First-principles data

Task: estimate the PBEsol result for Zn₄CdMg₃S₈ [#156].
Answer: elastic stiffness constant C13 43.93 GPa, elastic stiffness constant C33 118.9 GPa, elastic stiffness constant C44 19.19 GPa, Poisson's ratio (Voigt–Reuss–Hill average) 0.341, longitudinal sound speed in the polycrystalline material 5.334 km/s and polycrystalline shear wave velocity 2.622 km/s

Task: estimate the HSE06 result for WCo₂Si₃ [#115].
Answer: elastic stiffness constant C13 149.4 GPa, elastic stiffness constant C33 389.3 GPa, elastic stiffness constant C44 102.8 GPa, Poisson's ratio (Voigt–Reuss–Hill average) 0.280, longitudinal sound speed in the polycrystalline material 6.855 km/s and polycrystalline shear wave velocity 3.791 km/s

Q: What does PBEsol give for Co₃CdO₄ [#166] (remark: not the ground state)?
A: The elastic stiffness constant C13 is 148.1 GPa, the elastic stiffness constant C33 is 191.8 GPa, the elastic stiffness constant C44 is 30.83 GPa, the max. atomic spin moment ms is 2.527 μ_B, the Poisson's ratio (Voigt–Reuss–Hill average) is 0.431 and the longitudinal sound speed in the polycrystalline material is 5.332 km/s.

Q: What does PBEsol give for IrKSe₂ [#160]?
A: The elastic stiffness constant C13 is 34.89 GPa, the elastic stiffness constant C33 is 75.02 GPa, the elastic stiffness constant C44 is 24.82 GPa, the Poisson's ratio (Voigt–Reuss–Hill average) is 0.278, the longitudinal sound speed in the polycrystalline material is 3.826 km/s and the polycrystalline shear wave velocity is 2.121 km/s.